DFT results

crystal; theory; nearest-neighbour distance to Pt at the saddle point for the most facile hop [Å]; hTS of the easiest hop (zero at the clean surface's outermost atom) [Å]; QTAIM (Bader) charge at the saddle point of the lowest-barrier hop [e]; Hirshfeld spin moment (absolute value) of the diffusing adatom at the top of the lowest hopping barrier [μB]
O adatom on Pt(100); r2SCAN+rVV10; 1.95; 1.17; -0.73; 0.00